DFT results

rhombohedral GeC (space group R3̄m, #166), biaxially strained by +1.2% in the (0001) plane by DFT (PBEsol) => ε⊥ (normal to the (0001) plane) -0.202 %